At the DFT (LDA) level, Sc4IrCuAuIn [P2/m] (remark: doubtful: it includes the strain energy of another functional's geometry) shows an energy of formation of -0.67 eV per atom.
According to DFT-PBEsol, RbAgC2 [P4/mmm] has a volume of 25.9 Å³ per atom.
At the DFT-HSE06 level, V substituting for Zr (13-fold site) in Zr3AgZn2 [P4/mmm] (1 in 12) (remark: doubtful: the cells may be in different spin or electronic states, so their differences needn't come from the stated change) shows a substitution energy of 0.41 eV.
At the DFT-r2SCAN level, the NbPt3Al2(101) surface [P4/mmm] (8.2 Å film) shows a density of states within about 0.2 eV of the Fermi level of 0.419 states/eV per atom.
At the DFT-PBEsol level, K5AuCl4 [C2/m] shows a hole mass (harmonic mean over directions) of 2.001 m_e, a shear modulus (Hill average) of 8.87 GPa, a Young's modulus (Hill average) of 22.64 GPa, a Poisson's ratio (Hill average) of 0.276 and a longitudinal speed of sound in a polycrystal of 3.194 km/s.
At the DFT-HSE06 level, LaNiBi [F-43m] shows a calculated widest gap near the Fermi level of 0.565 eV and a calculated gap between filled and empty levels of 0.565 eV.
At the r2SCAN+rVV10 level, UOs2 [P6_3/mmc] shows a density of states within about 0.4 eV of the Fermi level of 1.563 states/eV per atom.
According to r2SCAN+SOC, SrAg5Al7 [Imm2] has a density of states within about 0.4 eV of the Fermi level of 0.234 states/eV per atom.
At the DFT-r2SCAN level, Hf substituting for Ta (3-fold site) in Ta3InB2 [P63/mmc] (1 in 18) shows a density of states within about 0.4 eV of the Fermi level of 0.273 states/eV per atom.
According to PET-OMAD-S+D3(BJ) (machine-learned potential), AgAuAl2STe3 [P1] has a volume of 25.5 Å³ per atom.
At the r2SCAN+SOC level, Ba3Cu2Si4 [C2/m] shows a density of states within about 0.2 eV of the Fermi level of 0.567 states/eV per atom.
According to DFT-HSE06, a neutral S-on-Ge antisite in GeSH2 [Cm] (36-atom cell) (remark: doubtful) has a calculated widest gap near the Fermi level of 1.233 eV.
At the OFR2 level, SrNiSi3 [I4mm] shows a density of states within about 0.4 eV of the Fermi level of 0.327 states/eV per atom.
At the DFT-PBEsol level, the CaNiIn2(001) surface [Cmcm] (7.5 Å film) shows a work function of 3.94 eV.
According to DFT-r2SCAN, Hg substituting for Al (site 5 of 5) in Ni2Al9 [P21/c] (1 in 36) has a lattice constant a of 6.176 Å, a lattice constant b of 6.269 Å, a lattice constant c of 8.586 Å, a mean distance from the doped site to its 2 nearest neighbours of 2.651 Å and a change in volume per atom of 1.067 %.
According to DFT-PBEsol, substitutional manganese on the germanium site in indium digermanate [Fd-3m] (1 in 8) has a net spin moment of the cell of 3 μB and a largest spin moment on one atom of 2.519 μB.
According to PET-OMAD-S (machine-learned potential), substitutional carbon on the sulfur site (site 3 of 4) in 6R-tantalum disulphide [R3m] (1 in 16) (remark: doubtful: it includes the strain energy of another functional's geometry) has a substitution energy of 3.33 eV.
At the PBEsol+D3 level, substitutional tin on the phosphorus site (4-fold site) in Sr2Zn2P3 [P-1] (1 in 12) (remark: doubtful) shows a net spin moment of the cell of 0.199 μB and a largest spin moment on one atom of 0.059 μB.
According to DFT-HSE06, WNi3Zn2 [P4/mmm] (remark: doubtful: it includes the strain energy of another functional's geometry) has an energy of formation of -0.10 eV per atom.
According to DFT-PBEsol, neutral nitrogen at an interstitial site in AgZn5Ga4 [R-3m] (40-atom cell) has a density of states within about 0.4 eV of the Fermi level of 0.293 states/eV per atom.
At the DFT-HSE06 level, substitutional sulfur on the oxygen site (site 1 of 4) in monoclinic aluminum orthoniobate [C2/m] (1 in 32) shows a lattice constant a of 12.42 Å, a lattice constant b of 3.751 Å, a lattice constant c of 6.483 Å, a mean distance from the doped site to its 2 nearest neighbours of 2.194 Å and a change in volume per atom of 2.515 %.
At the r2SCAN+SOC level, substitutional cadmium on the indium site (site 1 of 2) in Ag2In [P-62m] (1 in 9) (remark: doubtful: the k-mesh, or the interpolation on it, may be too coarse) shows a density of states within about 0.4 eV of the Fermi level of 0.245 states/eV per atom.
At the WC level, Al5PAs4 [Imm2] shows an energy of formation of -0.50 eV per atom.
According to MACE-MPA-0+D3(BJ) (machine-learned potential), CdGa4Sb4S [R3m] has a volume of 28.1 Å³ per atom.